amorphous In-Ga-Zn oxide (In:Ga:Zn = 2:1:1), Ga atom (bonded to 5 O; 2.96 Å from the defect) at interstitial H (charge -1; as H on metal; nearest metals Ga at 1.6 Å, In at 2.6 Å, Ga at 2.7 Å, Zn at 2.7 Å and Ga at 2.8 Å) by r²SCAN (remark: such values missed their lab check; a learned potential made the glass; usually not the lowest form at this charge; the sign means little, as η is near 1) -> ⁷¹Ga C_Q -9.1 MHz, η_Q 0.98
a-GaZnO (Ga:Zn = 1:5), Zn atom (bonded to 3 O and 1 H; to 4 O without the defect; 1.70 Å from the defect) at an O vacancy holding one H (charge -1; as H on metal; the missing O was bonded to 4 Zn; nearest metals Zn at 1.6 Å, Zn at 1.8 Å, Zn at 2.1 Å, Zn at 2.3 Å and Zn at 3.1 Å) by r²SCAN (remark: such values missed their lab check; a learned potential made the glass; it may ionize in a larger cell; metals trap two of the electrons, and in HSE06 such forms are almost never as stable as charge +1) -> C_Q(⁶⁷Zn) 22.6 MHz, η_Q 0.50
otherwise clean 2×2-reconstructed InP(111)A, reaction AsH2C(CH3)3(g) + CH3* → AsHC(CH3)3* + CH4(g) (exchange with a surface group; the molecule's H atom bonds to the surface group's C atom, and the rest of the molecule stays on the surface) at a surface In atom, P-H at a neighbouring site, 1.80 nm² periodic surface cell by r2SCAN+rVV10 -> transition-state interatomic distance of the H–C bond made in the reaction 1.50 Å, d(As–H) at the TS (bond cleaved) 1.80 Å, d(In–C) at the TS (bond cleaved) 2.39 Å, lower bound on the TS imaginary frequency 1141 cm⁻¹
Ti(OiPr)4 adsorbed on fluorinated bixbyite Y2O3(111), with 3.1 bridging F per nm², intact molecule, surface coverage 0.52 nm^-2 by rev-vdW-DF2//r2SCAN+rVV10 (remark: not checked against measurements) -> E_ad (negative values indicate attraction to the surface) -2.73 eV